{"compound": "Fe2Co4NiCu", "space_group": "I4/mmm", "method": "r2SCAN", "maximum atomic magnetic moment μ_max [μB]": 3.00, "saturation magnetization [T]": 1.80, "absolute DOS spin polarization at EF [%]": 64, "FM stabilisation energy against the most favourable competing order [meV per magnetic atom]": 166.1}
{"compound": "TlLuF₆", "space_group": "P-6", "method": "HSE06", "theoretical band gap [eV]": 5.12}